Simulation summary

According to rVV10, BiSbSc$_{2}$Se$_{6}$ (space group Cm) has a G$_{VRH}$ of 21.40 GPa, an E$_{VRH}$ of 54.13 GPa, a highest Gamma-point phonon wavenumber of the calculated cell of 250.0 cm-1, an energy relative to the composition-weighted average of ScBiSe$_{3}$ and ScSbSe$_{3}$ in their R3m forms of -1.058 meV per atom and a ν (Hill average) of 0.265.
At the PET-MAD-S 1.6 (machine-learned potential) level, Au$_{5}$Cu$_{3}$In (space group Imm2) shows a G$_{VRH}$ of 20.21 GPa, an E$_{VRH}$ of 57.25 GPa, a highest Gamma-point phonon wavenumber of the calculated cell of 169.3 cm-1, an energy relative to the composition-weighted average of Cu$_{8}$In and Au$_{8}$In in their I4/mmm forms of -17.68 meV per atom, a ν (Hill average) of 0.416 and a v$_{L}$ (polycrystal) of 3.095 km s⁻¹.
At the PBEsol level, FeIO$_{6}$Rb (space group P312) shows a G$_{VRH}$ of 27.07 GPa, an E$_{VRH}$ of 70.06 GPa, an elastic stiffness constant C$_{11}$ of 165.2 GPa, an elastic stiffness constant C$_{12}$ of 75.47 GPa, an elastic stiffness constant C$_{13}$ of 19.50 GPa and an elastic stiffness constant C$_{33}$ of 54.01 GPa.
According to MACE-MPA-0 (machine-learned potential), Ca3Ni7Ge2 (space group R-3m) has a G$_{VRH}$ of 43.58 GPa, an E$_{VRH}$ of 111.5 GPa, an elastic stiffness constant C$_{11}$ of 133.9 GPa, an elastic stiffness constant C$_{12}$ of 49.00 GPa, an elastic stiffness constant C$_{13}$ of 56.66 GPa and an elastic stiffness constant C$_{33}$ of 174.4 GPa.
According to SevenNet-l3i5+D3(BJ) (machine-learned potential), Ga$_{2}$In$_{5}$PSb$_{6}$ (space group R3m) has a G$_{VRH}$ of 14.39 GPa, an E$_{VRH}$ of 38.40 GPa, an elastic stiffness constant C$_{11}$ of 59.19 GPa, an elastic stiffness constant C$_{12}$ of 29.12 GPa, an elastic stiffness constant C$_{13}$ of 25.94 GPa and an elastic stiffness constant C$_{33}$ of 66.94 GPa.
According to PET-OMat-S (machine-learned potential), Au$_{2}$HfPd (space group Pmmn) has a G$_{VRH}$ of 44.22 GPa, an E$_{VRH}$ of 120.8 GPa, a ν (Hill average) of 0.365, a v$_{L}$ (polycrystal) of 3.606 km s⁻¹, a S-wave velocity of the polycrystalline material of 1.661 km s⁻¹ and a Debye temperature derived from elastic moduli of 214.2 K.
At the SevenNet-l3i5+D3(BJ) (machine-learned potential) level, RbNa2Au3BiSb (space group R3m) shows a G$_{VRH}$ of 10.93 GPa, an E$_{VRH}$ of 29.06 GPa, a highest Gamma-point phonon wavenumber of the calculated cell of 185.9 cm-1, an energy relative to the composition-weighted average of RbNa$_{2}$Au$_{3}$Bi$_{2}$ and RbNa$_{2}$Au$_{3}$Sb$_{2}$ in their R$\bar{3}$m forms of 0.186 meV per atom, a ν (Hill average) of 0.329 and a v$_{L}$ (polycrystal) of 2.289 km s⁻¹.
According to SevenNet-0 (machine-learned potential), Pd$_{8}$TiV$_{3}$ (space group C2/m) has a G$_{VRH}$ of 37.08 GPa, an E$_{VRH}$ of 103.6 GPa, a highest Gamma-point phonon wavenumber of the calculated cell of 206.4 cm-1, an energy relative to the composition-weighted average of VPd$_{2}$ and TiPd$_{2}$ in their Immm forms of -17.36 meV per atom, a ν (Hill average) of 0.397 and a v$_{L}$ (polycrystal) of 4.711 km s⁻¹.
According to MACE-MPA-0 (machine-learned potential), NNb$_{3}$Si (space group Cmcm) has a G$_{VRH}$ of 97.94 GPa, an E$_{VRH}$ of 258.1 GPa, a ν (Hill average) of 0.317, a v$_{L}$ (polycrystal) of 6.945 km s⁻¹, a S-wave velocity of the polycrystalline material of 3.593 km s⁻¹ and a Debye temperature derived from elastic moduli of 496.3 K.
According to PBEsol, Ga$_{5}$P$_{4}$Sb (space group Cm) has a G$_{VRH}$ of 47.23 GPa, an E$_{VRH}$ of 117.4 GPa, a ν (Hill average) of 0.243, a Vickers hardness H$_{V}$ from an empirical formula of 7.132 GPa and a v$_{L}$ (polycrystal) of 5.511 km s⁻¹.
According to PET-OMat-S (machine-learned potential), Co$_{3}$MoRu$_{6}$ (space group P3m1) has a G$_{VRH}$ of 131.7 GPa, an E$_{VRH}$ of 334.0 GPa, an elastic stiffness constant C$_{11}$ of 426.6 GPa, an elastic stiffness constant C$_{12}$ of 152.9 GPa, an elastic stiffness constant C$_{13}$ of 140.3 GPa and an elastic stiffness constant C$_{33}$ of 437.6 GPa.
According to Stillinger-Weber (force field), CdHg$_{4}$S$_{2}$Se$_{3}$ (space group P1) has a G$_{VRH}$ of 23.18 GPa, an E$_{VRH}$ of 61.32 GPa, a highest Gamma-point phonon wavenumber of the calculated cell of 341.9 cm-1, an energy relative to the composition-weighted average of CdHg$_{4}$Se$_{5}$ and CdHg$_{4}$S$_{5}$ in their I$\bar{4}$ forms of 1.635 meV per atom, a ν (Hill average) of 0.323 and a v$_{L}$ (polycrystal) of 3.430 km s⁻¹.